Calculated properties

Q: What does HSEsol give for Zr3N2 [R-3m, No. 166] (uniaxial strain ∥ [1-100]: -1.2%)?
A: The D(E) averaged from about 0.2 eV below to about 0.2 eV above EF is 0.278 states/eV per atom, the strain energy per atom is 1.656 meV atom⁻¹ and the uniaxial normal stress (compression negative) is -3.291 GPa.

Q: What does r2SCAN+D3(BJ) give for TiPt2Se6 [P-3m1] (at 6 GPa)?
A: The D(E) averaged from about 0.2 eV below to about 0.2 eV above EF is 0.240 states/eV per atom.

Task: estimate the AM05 result for CaZnGe2 [R-3m, No. 166].
Answer: D(E) averaged from about 0.2 eV below to about 0.2 eV above EF 0.473 states/eV per atom

Task: estimate the LDA result for anti-CdI2-type tantalum hemicarbide.
Answer: D(E) averaged from about 0.2 eV below to about 0.2 eV above EF 0.244 states/eV per atom and ⟨vF⟩ 4.348 10⁵ m/s

Q: What does PBEsol give for MnPd7 [Fm-3m, No. 225] (remark: not the ground state; doubtful: two programs disagree under PBEsol)?
A: The D(E) averaged from about 0.2 eV below to about 0.2 eV above EF is 1.317 states/eV per atom, the spin polarization ratio near the Fermi energy is -9.98 % and the maximum site-projected spin moment is 4.078 μ_B.

Q: What does r2SCAN give for HfTaSnSe6 [P3m1, No. 156]?
A: The D(E) averaged from about 0.2 eV below to about 0.2 eV above EF is 0.279 states/eV per atom.

Task: estimate the PBEsol result for ScY3Ag2 [P4/mmm, No. 123].
Answer: D(E) averaged from about 0.2 eV below to about 0.2 eV above EF 1.003 states/eV per atom, modulus of rigidity (Hill average) 29.92 GPa, Hill Young's modulus EH 77.33 GPa, C11 97.44 GPa, C12 44.97 GPa and C13 48.99 GPa

Q: What does PBEsol give for ZrAl3-type Pd3In [I4/mmm, No. 139] ((100) biaxial strain, ε = -2%) (remark: doubtful: the average over energy may be far from the value at the Fermi level itself, and can even change the other way)?
A: The D(E) averaged from about 0.2 eV below to about 0.2 eV above EF is 0.410 states/eV per atom.

Task: estimate the SG4 result for BaPdInAl2 [I4mm, No. 107].
Answer: D(E) averaged from about 0.2 eV below to about 0.2 eV above EF 0.526 states/eV per atom

Q: What does r2SCAN+SOC give for Sr2MgLi [P4mm, No. 99]?
A: The D(E) averaged from about 0.2 eV below to about 0.2 eV above EF is 0.646 states/eV per atom and the ⟨vF⟩ is 3.963 10⁵ m/s.

Q: What does rMS-RPBEl give for InZn2 [I4/mmm, No. 139]?
A: The D(E) averaged from about 0.2 eV below to about 0.2 eV above EF is 0.288 states/eV per atom.

Task: estimate the r2SCAN+D3(BJ)-ATM result for Nb4CN [Cmmm, No. 65].
Answer: D(E) averaged from about 0.2 eV below to about 0.2 eV above EF 0.620 states/eV per atom

Q: What does HSE06 give for Sc3S2 [R-3m, No. 166] (uniaxial strain ∥ [0001]: +2.4%)?
A: The D(E) averaged from about 0.2 eV below to about 0.2 eV above EF is 0.571 states/eV per atom.

Task: estimate the HSE06 result for SrCd2Ag3 [P6/mmm, No. 191].
Answer: D(E) averaged from about 0.2 eV below to about 0.2 eV above EF 0.287 states/eV per atom

Task: estimate the optB86b-vdW result for Nb3C2 [C2/m, No. 12].
Answer: D(E) averaged from about 0.2 eV below to about 0.2 eV above EF 0.522 states/eV per atom

Q: What does LDA give for W2GeC [P63/mmc] (on the lattice of Nb2GeC)?
A: The D(E) averaged from about 0.2 eV below to about 0.2 eV above EF is 0.561 states/eV per atom.